DFT results

compound, symmetry, theory, result
MgNa2S4U, No. 10, HSE, theoretical band gap 2.37 eV
LaNiRhY, No. 38, r²SCAN, reflectance (450 nm) 55 %; reflectance (550 nm) 57 %; reflectance (633 nm) 58 %; reflectance (650 nm) 58 %
O2RhSr, No. 63, r²SCAN, "electrons per atom (filled shells, Rh 4d) 7.7; band centre from the Fermi level (filled shells, Rh 4d) -2.60 eV; electrons per atom (filled shells, O 2p) 5.0; band centre from the Fermi level (filled shells, O 2p) -4.16 eV"
thallium pentasulfide, No. 19, r2SCAN+rVV10, theoretical least direct gap with spin-orbit coupling 1.81 eV